formula	space group	method	result
SrCa2Cu2Ge2	R-3m	r2SCAN	mean Bader charge (Sr) 1.41 e; mean Bader charge (Ca) 1.28 e; mean Bader charge (Cu) -0.51 e; mean Bader charge (Ge) -1.47 e
CrInSe3	Cmc2_1	r2SCAN+rVV10	shear modulus 19.3 GPa; Young's modulus 49.8 GPa; Poisson ratio 0.29; density 5.65 g/cm³; hydrostatic bulk modulus 34.0 GPa; universal anisotropy index 3.8
Rb3LiCo2F9	P-1	r2SCAN+U	energy above hull 30 meV/atom; density 4.47 g/cm³
Co16Nb6Si7 G phase	-	r2SCAN	mean Bader basin volume (Nb) 14.2 Å³; mean Bader basin volume (Co) 11.5 Å³; mean Bader basin volume (Si) 11.3 Å³
SnCo8	I4/mmm	r2SCAN	formation energy 0.1 eV/atom
α-indium(III) iodate	-	r2SCAN	quadrupole coupling size (I) 922 MHz; highest NQR line (I) 273 MHz
MnNaBr4	C2/c	HSE06	calculated band gap 1.6 eV
Ag5SbO4	C2/m	r2SCAN	interband ε2 (0.5 eV) 0.36; interband ε2 (0.75 eV) 2.8; interband ε2 (1 eV) 7.5; interband ε2 (1.25 eV) 6.6; interband ε2 (1.5 eV) 5.6; interband ε2 (2 eV) 4.6
TaScSi2O8	I-4m2	r2SCAN	elastic constant (C11) 440 GPa; elastic constant (C12) 78.1 GPa; elastic constant (C13) 158 GPa; elastic constant (C33) 510 GPa; elastic constant (C44) 116 GPa; elastic constant (C66) 60.4 GPa
AgPd4Sc3	R-3m	r2SCAN	plasma frequency 5.08 eV; rms Fermi velocity 5.23 ×10⁵ m/s; resistivity times mean free path 11.0 ×10⁻¹⁶ Ω m²; lowest plasma frequency 5.03 eV; highest plasma frequency 5.19 eV; resistivity times mean free path along best axis 10.9 ×10⁻¹⁶ Ω m²
SnPuRbBr6	P1	r2SCAN+rVV10	formation energy -1.6 eV/atom
TiVP3O12	R3c	r2SCAN	formation energy -2.6 eV/atom
AgBa8As5	I-4	r2SCAN+rVV10	electrons per atom (filled shells, As 4p) 4.9; band centre from the valence band top (filled shells, As 4p) -0.72 eV
GaNiTe2	I-42d	r2SCAN+rVV10	states at the Fermi level 0.55 per eV per atom
disodium tetrasulfide	I-42d	r2SCAN shifted to the HSE06 gap	refractive index at 589 nm (across c) 2.31; refractive index at 589 nm (along c) 2.04
SrCaPtAg	F-43m	r2SCAN	nearest neighbours (Ca–Pt) 3.17 Å; nearest neighbours (Sr–Ag) 3.17 Å; nearest neighbours (Sr–Pt) 3.17 Å